r2SCAN ΔSCF on r2SCAN+rVV10 geometries predicts that a Ru atom (in C10H9Ru; bonded to 8 C, and to 2 Al and 2 Ru of the surface) of reacted RuCp2 (split into C10H9Ru (on Al and Ru) and H (on Ru)) on bare RuAl(110) (coverage 1.00 per nm²) (remark: not checked against measurements; other products may be lower; less sure for a transition metal in a compound) has a core-level Ru 3d5/2 binding-energy shift (relative to Ru bonded to 10 C in gaseous RuCp2, after adding the adsorbate-free surface's work function) of -0.96 eV, an initial-state part of the Ru 3d5/2 shift (relative to Ru bonded to 10 C in gaseous RuCp2, after adding the adsorbate-free surface's work function) of 1.88 eV and a final-state (screening) part of the Ru 3d5/2 shift (relative to Ru bonded to 10 C in gaseous RuCp2, after adding the adsorbate-free surface's work function) of -2.84 eV.